r2SCAN+rVV10 gives rhombohedral ordered In₀.₅Al₀.₅Sb [#160] a computed band gap of 0.63 eV.
HSEsol predicts that ScAlN2 [R3m] has a computed band gap of 4.16 eV.